Calculated properties

Q: What does r2SCAN+rVV10 give for NH2 adsorbed on α-cristobalite SiO2(101) with 4.9 Cl per nm² (coverage 0.61 per nm², intact) (remark: at best metastable, as a reacted form is lower in r2SCAN+rVV10)?
A: The min. d(N–Si), adsorbate N to surface Si is 1.93 Å and the largest N-H bond length change, adsorbed minus free molecule is -0.010 Å.